Calculated properties

- Ni5AlAs2 in Immm: r²SCAN spectral width of the indefinite-permittivity range 0.00 eV, mean ε2 over 800–2500 nm (interband only, no Drude term) 41
- Y5PtZn4 in P4/mmm: r²SCAN spectral width of the indefinite-permittivity range 0.00 eV, mean ε2 over 800–2500 nm (interband only, no Drude term) 25
- SrIrPdGaSn in P4/nmm: r²SCAN spectral width of the indefinite-permittivity range 0.00 eV, mean ε2 over 800–2500 nm (interband only, no Drude term) 32
- Y3Ag2Al4 in C2/m: r²SCAN spectral width of the indefinite-permittivity range 0.00 eV, mean ε2 over 800–2500 nm (interband only, no Drude term) 34
- BaPd2Si4 in I4/mmm: r²SCAN spectral width of the indefinite-permittivity range 0.00 eV, mean ε2 over 800–2500 nm (interband only, no Drude term) 37
- LaMg2Pd2Ga2 in R-3m: r²SCAN spectral width of the indefinite-permittivity range 0.00 eV, mean ε2 over 800–2500 nm (interband only, no Drude term) 35
- SrIn2Ga in P4/nmm: r²SCAN spectral width of the indefinite-permittivity range 0.21 eV, mean ε2 over 800–2500 nm (interband only, no Drude term) 22
- Zr3Cu4Ge6 in I4/mmm: r²SCAN spectral width of the indefinite-permittivity range 0.00 eV, mean ε2 over 800–2500 nm (interband only, no Drude term) 40
- BaCa2Ag4 in Immm: r²SCAN spectral width of the indefinite-permittivity range 0.00 eV, mean ε2 over 800–2500 nm (interband only, no Drude term) 34
- PdAuSe4 in C2/m: r²SCAN spectral width of the indefinite-permittivity range 0.00 eV, mean ε2 over 800–2500 nm (interband only, no Drude term) 56
- Mg3CuAg2In3 in P-62m: r²SCAN spectral width of the indefinite-permittivity range 0.00 eV, mean ε2 over 800–2500 nm (interband only, no Drude term) 58
- PrMg12 in I4/mmm: r²SCAN spectral width of the indefinite-permittivity range 0.00 eV, mean ε2 over 800–2500 nm (interband only, no Drude term) 59
- Mg4RhIrIn2 in P-6m2: r²SCAN spectral width of the indefinite-permittivity range 0.00 eV, mean ε2 over 800–2500 nm (interband only, no Drude term) 26
- La8Zn2Sn in C2/m: r²SCAN spectral width of the indefinite-permittivity range 0.00 eV, mean ε2 over 800–2500 nm (interband only, no Drude term) 54
- Zr9Mo4Si in P63/mmc: r²SCAN spectral width of the indefinite-permittivity range 0.00 eV, mean ε2 over 800–2500 nm (interband only, no Drude term) 51
- Zr5BiAs2 in I4/mcm: r²SCAN spectral width of the indefinite-permittivity range 0.00 eV, mean ε2 over 800–2500 nm (interband only, no Drude term) 40
- HfNi9Sn2 in P4/mmm: r²SCAN spectral width of the indefinite-permittivity range 0.00 eV, mean ε2 over 800–2500 nm (interband only, no Drude term) 55
- Ca4Mg3In2 in P-3m1: r²SCAN spectral width of the indefinite-permittivity range 0.00 eV, mean ε2 over 800–2500 nm (interband only, no Drude term) 36
- Ba3Pd4Zn2In2 in P-3m1: r²SCAN spectral width of the indefinite-permittivity range 0.00 eV, mean ε2 over 800–2500 nm (interband only, no Drude term) 30
- Zr4IrN2 in Cmcm: r²SCAN spectral width of the indefinite-permittivity range 0.00 eV, mean ε2 over 800–2500 nm (interband only, no Drude term) 39
- YPdAuZn in R3m: r²SCAN spectral width of the indefinite-permittivity range 0.00 eV, mean ε2 over 800–2500 nm (interband only, no Drude term) 29
- Au3Sn4As in Cmmm: r²SCAN spectral width of the indefinite-permittivity range 0.00 eV, mean ε2 over 800–2500 nm (interband only, no Drude term) 87
- Ni3P in Cmcm: r²SCAN spectral width of the indefinite-permittivity range 0.00 eV, mean ε2 over 800–2500 nm (interband only, no Drude term) 38
- La8Mg2Zn in C2/m: r²SCAN spectral width of the indefinite-permittivity range 0.00 eV, mean ε2 over 800–2500 nm (interband only, no Drude term) 52